C12H8Ag3N3O7 (#2) by HSE => calculated smallest valence-to-conduction band separation at the same k-point 3.21 eV, calculated band-gap energy (incl. SOC) 3.15 eV
ordered ScPtSb0.5As0.5 (#6) by r2SCAN shifted to the HSE06 gap => calculated blueshift of the absorption onset from the bandgap 0.06 eV, photon energy hν at the 10 per micron onset of direct absorption 1.49 eV, α_dir(589 nm) 24 per μm, ideal PCE at 0.5 μm absorber thickness (direct transitions only) 10.5 %
HfPdIn (#190) by r²SCAN => interband ε_2 at 3 eV 14, interband ε_2 at 5 eV 10
NaIn2MoF8 (#12) by r2SCAN+U => depth of the opposite-spin VBM below the overall VBM 0.35 eV, E_CBM(opposite spin) − E_CBM 0.03 eV
Sr4Ni3Bi8 (#115) by r2SCAN+rVV10 => CIELAB lightness L* 77, CIELAB a* 2, b* coordinate in CIELAB colour space 10, metric chroma C*_ab 11
TaRhGa (#194) by r²SCAN => ΔE_f -0.56 eV per atom
Sr2Co3RuGe4 (#115) by r²SCAN => volume scaling exponent of the magnetic moment 0.80, modulus of hydrostatic compression 72.9 GPa
Zr2CP (#194) by r²SCAN (remark: metallic, and in good metals electrons carry most of the heat) => K/G 1.46, longitudinal acoustic velocity 7.63 km/s, shear sound velocity 4.57 km/s, average speed of sound 5.06 km/s, Θ_D 599 K, minimum lattice thermal conductivity 1.5 W m-1 K-1